Simulation summary

According to ωB97M-V/SMD//B3LYP-D4, transition state 2 along the aqueous HF2⁻ + NH4⁺ pathway cleaving Si-N in Si(OH)2F-NHSiH3, a cluster representing silicon nitride (3 further explicit waters, etchant at 1 mol/L, its parts already together, associative path; at this point: H transfer) has a Si-N Wiberg bond order (bond to the leaving group) of 0.59, an intrinsic atomic orbital charge on the central Si of 1.92 e and an intrinsic atomic orbital charge on the leaving N of -1.09 e. At the DFT (r2SCAN) level, RuO2 [P4_2/mnm, #136] (rutile-type structure, in tension along [100], other stresses relaxed) (remark: run without spin, though a magnetic state lies lower at the highest stress; past the first instability in r2SCAN) shows a transverse strain (perpendicular to the load and to [010], at 17.5% tensile strain) of -1.5 %, a transverse strain (perpendicular to the load and to [010], at 20% tensile strain) of -1.8 %, a transverse strain (perpendicular to the load and to [010], at 22.5% tensile strain) of -2.0 %, a transverse strain (perpendicular to the load and to [010], at 25% tensile strain) of -2.1 %, a transverse strain (perpendicular to the load and to [010], at 27.5% tensile strain) of -2.2 % and a transverse strain (perpendicular to the load and to [010], at 30% tensile strain) of -2.2 %. According to HSE06 (relaxed in HSE06), an interstitial N2 molecule in amorphous Ga-Zn oxide (Ga:Zn = 1:2) (at a site beside a void where it rests at charge 0 as an N2 molecule, with N bonded to Zn at 2.42 Å, and N bonded to no metal, Fermi level at the conduction band minimum, against N2 gas) (remark: a learned potential made the glass; not checked against measurements; without dispersion; one site in one model) has a formation energy (charge 0) of 0.97 eV. At the hybrid DFT (HSE06) level, Al-site Zn adjacent to a missing Al atom in α-Al2O3 (in its lowest form at each charge) (remark: the pair may not be bound; the supercell may bias an open shell's anisotropy; not checked against measurements) shows a lowest principal value of the elastic dipole (positive if it expands the crystal) (charge -3, Fermi level at the valence band top) of 8.7 eV, a middle principal value of the elastic dipole (positive if it expands the crystal) (charge -3, Fermi level at the valence band top) of 24.5 eV and a highest principal value of the elastic dipole (positive if it expands the crystal) (charge -3, Fermi level at the valence band top) of 28.0 eV. According to DFT (r2SCAN), a Zn atom (with a share of the trapped electrons; neighbours O at 1.87 and 2.00 Å; nearest metal Zn at 2.35 Å; 1.99 Å from the defect) at an O vacancy holding one H (charge -1; as H on metal; the missing O was bonded to 1 In and 3 Zn; nearest metals Zn at 1.9 Å, Zn at 2.0 Å, Zn at 2.1 Å, In at 2.6 Å and Zn at 3.1 Å) in amorphous indium-zinc oxide (1:5 In:Zn) (remark: a learned potential made the glass; metals trap two of the electrons, and in HSE06 such forms are almost never as stable as charge +1) has a gain of s electrons in the atom's sphere (relative to the same atom without the defect) of 0.14. According to r2SCAN+rVV10, layered hexagonal phase of AlN containing zinc at 8.33% and titanium at 8.33% of the cation sites, constrained to stay flat (clamped to the wurtzite phase's (0001) plane at +3% biaxial strain, one quasi-random Al40Zn4Ti4N48 cell) has a volume per cation site of 19.49 Å³, a c/a ratio of 1.334 and a mean in-plane stress (positive if tensile) of -11.8 GPa. According to r2SCAN with half a core hole, an O atom (neighbours Zn at 1.91 Å (which has 4 O), In at 2.09 Å (5 O), In at 2.10 Å (5 O); 1.72 Å from the defect) at an O vacancy (charge +2; the missing O was bonded to 3 In and 1 Zn; nearest metals Zn at 2.4 Å, In at 2.4 Å, In at 2.5 Å, In at 2.7 Å and In at 2.9 Å) in amorphous oxide with a metal composition of In:Ga:Zn = 1:3:6 (1 eV broadening, energy scale calibrated to ZnO's measured peak) (remark: not checked against measurements; a learned potential made the glass; includes a lasting rearrangement of the glass) has a peak cross-section of the O K-edge absorption (1st of 3 peaks) of 1.29 Mb, a peak cross-section of the O K-edge absorption (2nd of 3 peaks) of 0.58 Mb and a peak cross-section of the O K-edge absorption (3rd of 3 peaks) of 0.67 Mb. According to ωB97M-V/SMD//B3LYP-D4, the third transition state in the aqueous cleavage of the Si-O bond of Si(OH)2F-OH by F⁻ with NH4⁺ (3 further explicit waters, etchant at 1 mol/L, its parts already together, associative path; at this point: Si-O breaks and H transfer) has a Si-O Wiberg bond order (bond to the leaving group) of 0.24, an intrinsic atomic orbital charge on the central Si of 1.99 e and an intrinsic atomic orbital charge on the leaving O of -0.75 e.